compound; symmetry; method; site-resolved magnetic moment (Mo) [μ_B]
MoLaBa2O6; #14; r2SCAN+U; 0.53